Simulation summary

Task: estimate the DFT-r2SCAN result for Ti2Zr4N3 (Cm).
Answer: mean distance d$_{avg}$ of the 3 nearest atoms from the Zr site 2.282 angstrom